Calculated properties

| crystal | case | theory | theoretical maximum gap around the Fermi energy [eV] | theoretical energy gap between occupied and unoccupied states [eV] |
|---|---|---|---|---|
| CoCl$_{2}$ | freestanding sheet | DFT (PBE) | 0.904 | 0.470 |